First-principles data

## zinc-blende aluminium arsenide [No. 216], K substituting for Al
r2SCAN with HSE06 band edges results
remark: may be too deep; not converged with the cell's size
transition level above valence band (+1/0): 0.27 eV
transition level below conduction band (+1/0): 1.82 eV

## Cl loss from SiCl$_{2}$* to give SiCl* and Cl* on the Si-terminated (111) facet of C54-type TiSi$_{2}$ already carrying 17.6 Si adatoms per nm², slab cell with a surface area of 1.36 nm²
r2SCAN+rVV10//rev-vdW-DF2 results
remark: the same calculation in rev-vdW-DF2 missed its lab check on clean surfaces' barriers; the surface itself rearranges; the layer rearranges into a lower form than its reference; an adsorbed state may be short-lived; the layer has a lower arrangement that the search missed; the search may have missed a lower arrangement of the layer
reverse activation barrier from the separately adsorbed products: 0.76 eV

## vacant O site in amorphous Ga–Zn oxide (Ga:Zn = 1:2), O-Ga1Zn3 sites, averaged
r2SCAN results
remark: a learned potential made the glass; not checked against measurements
energy relative to the average O site (charge +2): 0.03 eV

## thermal ALD cycle RuO$_{4}$ / purge / N$_{2}$H$_{4}$ / purge for Ru on Ru(0001), doses: 10 Pa for 2 s then 100 Pa for 10 s, with 5 s purges
a mean-field microkinetic model on RPBE//rev-vdW-DF2 (worse than guessing on published processes) results
remark: this model missed its lab check; etching; that may be false, as this functional puts deposition too far uphill; etching may be this functional's error
net Ru growth per cycle (400 °C): -1.1 atoms/nm²

## bare TiN(100) surface, MoO2Cl2 adsorbed on a full inhibitor layer of pivalic acid (bound by tBuCOOH → C5H9O2* + ½ H2; 3.9 per nm²), in-plane cell area 1.78 nm²
rev-vdW-DF2//r2SCAN+rVV10 results
remark: not checked against measurements; the adsorbed precursor is ionized, so this holds only at about one per cell; the reference layer relaxed to a lower form
molecular adsorption energy (negative if bound): -0.53 eV

## moly disilicide [No. 139], freestanding 1.81 nm (110) film, slab of 8 atomic layers, ordered O adlayer (5.6 atoms/nm²) on the top surface, 300 K, transport along [1$\bar{1}$$\bar{1}$], projected onto atomic spheres
r2SCAN results
share of the ballistic conductance (layer 6 from the top, Mo/Si): 6.2 %
share of the ballistic conductance (layer 7 from the top, Mo/Si): 7.4 %
share of the ballistic conductance (layer 8 from the top, Mo/Si): 38.5 %

## Si$_{0.5}$Ge$_{0.5}$(100)-2×1 with 1 ML of H (one on every dimer atom), O atom (in C5H11O2; bonded to H and C) of reacted tBuCOOH (turned into C5H11O2 (with H from the slab, on Si)), coverage = 0.82/nm2
PBEsol ΔSCF on r2SCAN+rVV10 geometries results
remark: not checked against measurements; one random arrangement of the alloy; other products may be lower
core-level O 1s binding-energy shift (relative to O bonded to H and C in gaseous tBuCOOH): -2.42 eV

## amorphous indium zinc oxide with an atomic In:Zn ratio of 2:1, O atom (neighbours Zn at 1.98 Å (which has 3 O), Zn at 2.09 Å (5 O), In at 2.20 Å (6 O), In at 2.23 Å (5 O); 2.45 Å from the defect) at an O vacancy (charge 0; the missing O was bonded to 3 In and 1 Zn; nearest metals In at 1.7 Å, Zn at 1.8 Å, In at 2.2 Å, In at 3.0 Å and In at 3.3 Å)
LAK on r2SCAN geometries results
remark: such values missed their lab check; a learned potential made the glass; it may ionize in a larger cell; the sign means little, as η is near 1
quadrupole coupling C_Q of ¹⁷O: 3.31 MHz
field-gradient asymmetry η: 0.95

## amorphous In-Ga-Zn oxide (In:Ga:Zn = 2:2:1), O atom (bonded to 3 Ga; 3.01 Å from the defect) at interstitial H (charge +1; as a hydroxyl; nearest metals Ga at 2.4 Å, Ga at 2.4 Å, In at 2.9 Å, In at 3.1 Å and Ga at 3.1 Å)
HSE06 on r2SCAN geometries results
remark: such values missed their lab check; a learned potential made the glass
quadrupole coupling C_Q of ¹⁷O: 4.41 MHz

## cubic Y2O3 [Ia-3], F on O's site, charge 0, spin 1/2, about C1 symmetry, nucleus: Y with 6 O at 2.24 to 2.37 Å, 3.67 Å from the atom with the most spin
r2SCAN on HSE06 geometries results
remark: this charge is never the stable one
net spin on the atom (in its Voronoi cell): 0.128 electrons

## two-atom system of uncharged Li and C in free space, zero of energy at infinitely separated atoms, lowest electronic state obtained
scalar-relativistic PBE0 results
remark: not checked against measurements
interaction energy (1.2 Å apart): 2.396 eV
interaction energy (1.3 Å apart): 0.430 eV
interaction energy (1.4 Å apart): -0.886 eV
interaction energy (1.5 Å apart): -1.736 eV

## Al_6 cluster adsorbed on Cu(100), most stable structure located, not reacted with the substrate
PBEsol results
remark: the same calculation in r2SCAN+rVV10 missed its lab check; a larger cell may hold a lower, longer shape
binding energy per atom against isolated adatoms (positive if bound): 0.26 eV
energy to detach one atom as an isolated adatom: 0.52 eV
energy per atom relative to the bulk metal: -0.29 eV
binding energy per atom against free atoms (positive if bound): 4.10 eV
energy to split into adsorbed clusters of 4 and 2 atoms: 0.57 eV
energy to split into adsorbed clusters of 3 and 3 atoms: 0.82 eV

## Mo(HCl)NCl4 adsorbed on Mo/N-terminated β-Mo2N(001)
optB88-vdW//rev-vdW-DF2 results
remark: the same calculation in rev-vdW-DF2 missed its lab check
formation energy (against Mo(s), HCl(g), NH3(g) and H2(g)): -6.49 eV

## Ru$_{2}$Si [No. 62], Si-rich by 0.2 at.%
PBEsol + transition-state theory with r2SCAN vibrations results
remark: the same calculation in r2SCAN missed its lab check on diffusion in compounds; a lower path may exist
Arrhenius activation energy at 300 °C of the net-transport (not tracer) diffusivity of Ru (along a): 2.69 eV
log10 of the net-transport (not tracer) diffusivity of Ru in cm²/s at 100 °C (along a): -40.9
log10 of the net-transport (not tracer) diffusivity of Ru in cm²/s at 300 °C (along a): -28.2
log10 of the net-transport (not tracer) diffusivity of Ru in cm²/s at 400 °C (along a): -24.7

## quartz (silicon dioxide) [No. 154], Cr substituting for Si, charge +1, spin 1/2, about C2 symmetry, nucleus: Si with 4 O at 1.59 to 1.67 Å, 3.17 Å from the atom with the most spin, mean of 2 alike
HSE06 results
remark: the isotropic part lacks core polarization
principal ²⁹Si hyperfine value (smallest in size): -3.07 MHz
principal ²⁹Si hyperfine value (middle in size): -3.49 MHz
principal ²⁹Si hyperfine value (largest in size): -5.58 MHz

## Zn and Nb co-doped wurtzite GaN (8.33% and 4.17% of cation sites, respectively), unstressed single-domain crystal, disorder represented by a single Ga$_{42}$Zn$_{4}$Nb$_{2}$N$_{48}$ quasirandom cell
HSE06 results
remark: not checked against measurements
piezoelectric constant e33: 0.82 C/m²
piezoelectric constant e31: -0.39 C/m²
piezoelectric constant e15: -0.26 C/m²
piezoelectric constant e31,f of a clamped film: -0.62 C/m²

## two-atom system of uncharged B and Ir in free space, zero of energy at infinitely separated atoms, lowest electronic state obtained
scalar-relativistic LDA results
remark: not checked against measurements
interaction energy (0.5 Å apart): 594.3 eV
interaction energy (0.6 Å apart): 330.1 eV

## α-Al2O3 [R-3c], vacancy of Al next to a vacancy of O, charge -1, atom: O with 3 Al at 1.74 to 1.84 Å, 2.0 Å from the defect
r2SCAN ΔSCF results
remark: such values missed their lab check
core-level O 1s binding-energy shift (relative to the perfect crystal): -1.86 eV
initial-state part of the O 1s shift (relative to the perfect crystal): -2.02 eV
final-state (screening) part of the O 1s shift (relative to the perfect crystal): 0.16 eV

## gas-phase reaction GaI3 + H2O → GaI2(OH) + HI
CCSD(T)//PBE0-D3(BJ) results
remark: not checked against measurements; the saddle lies below the separated products; the barrier from the reactants' complex may be much higher
activation enthalpy at 298 K (one step, from separated reactants): 56.4 kJ/mol

## beta-Ga2O3 [C2/m], interstitial O, charge +1, spin 1/2, about C1 symmetry
HSE06 results
net spin on all the Ga atoms: -0.01 electrons
net spin on all the O atoms: 1.00 electrons

## the reaction H2* + I* → HI* + H* on Al-terminated Al3Ta(110)
r2SCAN+rVV10//rev-vdW-DF2 results
remark: the same calculation in rev-vdW-DF2 missed its lab check
activation barrier from the separately adsorbed reactants: 1.63 eV

## germanium-doped wurtzite Al$_{0.67}$Sc$_{0.33}$N (6.25% of the cation sites) with 2.08% compensating cation vacancies, zero stress, single Al$_{28}$Sc$_{16}$Ge$_{3}$N$_{48}$ SQS, homogeneous polarization switching via the nonpolar h-BN-like phase
PBEsol results
remark: not checked against measurements
switching barrier: 70.9 meV per formula unit
energy of the reversed state relative to the start, with the dopants left in place: -1.0 meV per formula unit
spontaneous polarization (half the charge switched along c): 107.1 μC/cm²

## a-Ta$_{2}$O$_{5}$ slab with 4.7 surface OH per nm², tetrakis(dimethylamido)hafnium adsorbed on a full inhibitor layer of ethanol (bound by EtOH + OH* → C2H5O* + H2O; 4.7 per nm²), less one molecule per cell,, supercell area 1.27 nm², p$_{gas}$ = 10 Pa
transition-state theory on r2SCAN+rVV10 results
remark: not checked against measurements; one patch of a glass that a learned potential made; the slab has a lower form; with estimated vibrations
log10 of the equilibrium fractional coverage by the intact molecule, ignoring reactions (250 °C): -3.2

## gas-phase dissociative ionization e⁻ + Se(SiMe3) → Se⁺ + SiMe3 + 2 e⁻
r2SCAN-D4//ωB97X-D3(BJ) results
remark: not checked against measurements
thermochemical threshold energy at 0 K: 13.21 eV

## OH-terminated m-HfO$_{2}$($\bar{1}$11) (terminal OH: 2.3 nm⁻², bridging OH: 2.3 nm⁻²), C atom (in C6H16HfN2; bonded to 3 H and C; C-C 1.52 Å) of the adsorbed product of the step O-H* + O-Hf(NEtMe)3* → (O)2Hf(NEtMe)2* + HNEtMe (earlier: Hf(NEtMe)4 binds at O-H and loses NEtMe as HNEtMe), coverage = 0.76/nm2
HSE06 ΔSCF on r2SCAN+rVV10 geometries results
remark: its lab check passed, but had no case like this; the product may have lower forms
core-level C 1s binding energy (from the vacuum level of the adsorbate-free surface, calibrated to one measured line): 290.00 eV

## lone yttrium atom on a free-standing one-layer 1H-MoSe$_{2}$ membrane with one missing Se atom in the top face
RPBE on r2SCAN+rVV10 geometries results
remark: the same calculation in r2SCAN+rVV10 missed its lab check
binding energy (at its deepest site, against the free atom, positive if bound): 4.73 eV
energy relative to the free atom (at the transition state for passing through): 0.25 eV
energy relative to an adatom on the pristine sheet (at its deepest site): -3.33 eV
energy relative to an adatom on the pristine sheet (at the transition state for passing through): 1.64 eV

## thermally driven ALD of molybdenum on molybdenum (110) with Mo(C5H7O2)3, O$_{2}$ and H$_{2}$ dosed in that order, doses: 10 Pa for 2 s then 100 Pa for 10 s then 100 Pa for 10 s, with 5 s purges, acac: acetylacetonate
a mean-field microkinetic model on optB88-vdW//rev-vdW-DF2 (worse than guessing on published processes) results
remark: this model missed its lab check; the precursor already loosens a ligand as it lands; the model has no sink for the precursor's carbon, so any that stays limits growth; saturation is unsure, as dense layers rebuild the surface; no growth of Mo, with solid MoO2 favoured; that may be false, as this functional puts deposition too far uphill
net Mo growth per cycle (100 °C): 0.00 atoms/nm²
net Mo growth per cycle (200 °C): 0.00 atoms/nm²
net Mo growth per cycle (300 °C): 0.00 atoms/nm²

## (312) twin boundary in rutile SnO2
HSE06 results
remark: from thin grains and few k-points, so it can be tenths of an eV off; the two grains' band edges are offset, which narrows the gap; a lower structure may exist; may depend on the cell's size
calculated band gap: 1.89 eV
highest occupied level relative to the bulk valence band maximum: 0.54 eV
lowest empty level relative to the bulk conduction band minimum: -0.28 eV

## WC-type zirconium monotelluride, cell and coordinates from the r²SCAN meta-GGA
r2SCAN results
remark: its Fermi surface is small, so slight doping could change this greatly
mean Fermi velocity: 3.39 ×10⁵ m/s

## InF$_{3}$(01$\bar{1}$2) slab, reaction In(Me2amd)2* + F* → In vacancy + InF(Me2amd)2(g) (Me2amd = N,N'-dimethylacetamidinate) at a top In atom (originally bonded to 6 F), 1.17 nm² slab cell
RPBE//r2SCAN+rVV10 results
remark: not checked against measurements; a state may be metastable
desorption energy of the etch product: 0.83 eV

## AlMe3 adsorbed on bare β-Si3N4(0001), 0.67 intact molecules per nm²
RPBE-D3//r2SCAN+rVV10 results
remark: not checked against measurements; the surface is metastable, as it has a lower form; at best metastable, as a reacted form is lower in r2SCAN+rVV10
adsorption energy (against half a free Al2Me6 molecule): -1.97 eV

## reaction CH$_{3}$(a) → CH$_{2}$(a) + H(a) on PtSi(011), Si termination, b < a < c axis convention
harmonic transition-state theory on optB88-vdW//rev-vdW-DF2 results
remark: the same calculation in rev-vdW-DF2 missed its lab check on barriers
log10 of the forward rate constant in s⁻¹ (200 °C): -7.2
log10 of the forward rate constant in s⁻¹ (300 °C): -3.8
log10 of the forward rate constant in s⁻¹ (400 °C): -1.4
log10 of the backward rate constant in s⁻¹ (300 °C, per site at unit coverages): 4.0